Simulation summary

Mg2PdGa3 (space group P63/mmc), (10-10) surface, 4.5 Å film
functional: DFT-PBEsol
remark: doubtful
density of states N(E) averaged over approximately EF ± 0.2 eV: 0.499 states/eV per atom

Ga4AlN2P3 (space group R3m)
functional: DFT-PBEsol
density of states N(E) averaged over approximately EF ± 0.2 eV: 0.060 states/eV per atom
G_VRH: 51.79 GPa
modulus of elasticity (Hill average): 133.1 GPa
elastic stiffness coefficient c11: 167.6 GPa
elastic stiffness coefficient c12: 68.26 GPa
elastic stiffness coefficient c13: 57.93 GPa

(100)-oriented PdZn3 surface (space group I4/mmm), d_slab = 3.7 Å
functional: DFT-r2SCAN
remark: doubtful
density of states N(E) averaged over approximately EF ± 0.2 eV: 0.368 states/eV per atom

(10-10)-oriented V2Mo3Cr4 surface (space group P-3m1), d_slab = 7.3 Å
functional: r2SCAN+rVV10
density of states N(E) averaged over approximately EF ± 0.2 eV: 0.902 states/eV per atom

(10-10)-oriented ZrRuAl surface (space group P-62m), d_slab = 8.4 Å
functional: MS-B86bl
remark: doubtful
density of states N(E) averaged over approximately EF ± 0.2 eV: 0.453 states/eV per atom

(100)-oriented SrAu2Sn2 surface (space group P4/nmm), d_slab = 9.3 Å
functional: DFT-PBEsol
remark: doubtful
density of states N(E) averaged over approximately EF ± 0.2 eV: 0.527 states/eV per atom

(110)-oriented LaPtAuGa2 surface (space group P4/nmm), d_slab = 8.7 Å
functional: DFT (LDA)
remark: doubtful
density of states N(E) averaged over approximately EF ± 0.2 eV: 0.645 states/eV per atom

(100)-oriented La2ScTe2S2 surface (space group I4/mmm), d_slab = 7.2 Å
functional: DFT-r2SCAN
density of states N(E) averaged over approximately EF ± 0.2 eV: 0.491 states/eV per atom

(110)-oriented CoNiAs surface (space group F-43m), d_slab = 9.5 Å
functional: DFT-HSE06
density of states N(E) averaged over approximately EF ± 0.2 eV: 0.351 states/eV per atom

(010)-oriented MgZr3Pt2PdAl2 surface (space group Amm2), d_slab = 6.2 Å
functional: r2SCAN+SOC
remark: doubtful
density of states N(E) averaged over approximately EF ± 0.2 eV: 0.936 states/eV per atom

(100)-oriented USbSe surface (space group P4/nmm), d_slab = 6.1 Å
functional: DFT-PBEsol
density of states N(E) averaged over approximately EF ± 0.2 eV: 2.098 states/eV per atom
spin polarisation near the Fermi level: 97.55 %

(010)-oriented CoPdAu2Sn4 surface (space group C2/m), d_slab = 6.2 Å
functional: DFT-r2SCAN
density of states N(E) averaged over approximately EF ± 0.2 eV: 0.500 states/eV per atom

(100)-oriented Mg5In2Ga surface (space group I4/mmm), d_slab = 11.1 Å
functional: optB88-vdW
remark: doubtful
density of states N(E) averaged over approximately EF ± 0.2 eV: 0.435 states/eV per atom

(100)-oriented ZrMo4 surface (space group I4/m), d_slab = 14.3 Å
functional: SG4
density of states N(E) averaged over approximately EF ± 0.2 eV: 0.811 states/eV per atom

ZrCoC (space group P-62m), (10-10) surface, 5.1 Å film
functional: r2SCAN+SOC
density of states N(E) averaged over approximately EF ± 0.2 eV: 0.463 states/eV per atom
largest on-site spin moment: 1.619 μ_B
maximum absolute local orbital moment: 0.065 μ_B

(11-20)-oriented BaCaIrGa surface (space group R3m), d_slab = 4.3 Å
functional: r2SCAN+D3(BJ)-ATM+SOC
density of states N(E) averaged over approximately EF ± 0.2 eV: 0.660 states/eV per atom